Computed values

At the LDA level, cubic CdO (No. 216) (-0.75% biaxial strain in the (001) plane) shows an energy relative to the unstrained cell of 0.165 meV/atom and a mean in-plane stress, positive in tension of -0.247 GPa.

According to PET-MAD-S 1.6+D3(BJ) (machine-learned potential), orthorhombic BiIr2NbS8 (No. 31) (+1% biaxial strain in the (001) plane) has an energy relative to the unstrained cell of 1.998 meV/atom and a mean in-plane stress, positive in tension of 1.546 GPa.

According to SevenNet-l3i5 (machine-learned potential), Li2Ni3NbO8 (P63mc) (-4.5% biaxial strain in the (0001) plane, other dimensions held) has an energy relative to the unstrained cell of 35.05 meV/atom and a mean in-plane stress, positive in tension of -13.30 GPa.

At the rigid-ion Morse (force field) level, cubic Sr2TiSnO6 (No. 225) (+2% biaxial strain in the (001) plane) shows an energy relative to the unstrained cell of 8.413 meV/atom and a mean in-plane stress, positive in tension of 5.097 GPa.

According to MACE-MPA-0+D3(BJ) (machine-learned potential), O3-NaRhO2 (R-3m) (-3% biaxial strain in the (0001) plane) has an energy relative to the unstrained cell of 17.16 meV/atom and a mean in-plane stress, positive in tension of -8.334 GPa.

At the rev-vdW-DF2 level, AlGa2N3 (Imm2) (+1.5% biaxial strain in the (001) plane) shows an energy relative to the unstrained cell of 3.788 meV/atom and a mean in-plane stress, positive in tension of 3.707 GPa.

According to rigid-ion Morse (force field), tetragonal SrTiO3 (No. 99) (-0.8% biaxial strain in the (001) plane) (remark: doubtful) has an energy relative to the unstrained cell of 1.259 meV/atom and a mean in-plane stress, positive in tension of -2.139 GPa.

According to WC, orthorhombic AlTaO4 (No. 65) (+5.4% shear strain between [100] and [001]) has an energy relative to the unstrained cell of 10.90 meV/atom and a shear stress of 6.256 GPa.

According to BLYP, zinc-blende SnC (-1.6% uniaxial strain along [110]) has an energy relative to the unstrained cell of 2.743 meV/atom and a uniaxial stress, positive in tension of -3.193 GPa.

At the PET-OMat-S+D3(BJ) (machine-learned potential) level, tetragonal Na2CaOF2 (No. 123) (+1% biaxial strain in the (001) plane) shows an energy relative to the unstrained cell of 1.031 meV/atom and a mean in-plane stress, positive in tension of 0.989 GPa.

At the SevenNet-l3i5 (machine-learned potential) level, rhombohedral ordered InP0.5Sb0.5 (No. 160) (-1.2% uniaxial strain along [1-100]) shows an energy relative to the unstrained cell of 0.712 meV/atom and a uniaxial stress, positive in tension of -0.599 GPa.

At the Tersoff (force field) level, monoclinic ordered Ge0.75Si0.25 (No. 8) (+3% biaxial strain in the (001) plane) shows an energy relative to the unstrained cell of 19.56 meV/atom and a mean in-plane stress, positive in tension of 4.569 GPa.

At the PET-OMat-S (machine-learned potential) level, KTiPCl (R3m) (-1.5% uniaxial strain along [0001]) shows an energy relative to the unstrained cell of 0.947 meV/atom and a uniaxial stress, positive in tension of -0.855 GPa.

According to GGA-PBEsol, TiO2(B) (No. 12) (-3% biaxial strain in the (001) plane) has an energy relative to the unstrained cell of 25.56 meV/atom and a mean in-plane stress, positive in tension of -11.18 GPa.

According to GGA-PBE, tetragonal GeSc2Se2Te2 (No. 119) (-3.6% biaxial strain in the (001) plane, other dimensions held) has an energy relative to the unstrained cell of 34.57 meV/atom and a mean in-plane stress, positive in tension of -6.385 GPa.

According to GGA-PBE, rhombohedral La2NP (No. 166) (+0.5% biaxial strain in the (0001) plane) has an energy relative to the unstrained cell of 0.544 meV/atom and a mean in-plane stress, positive in tension of 0.799 GPa.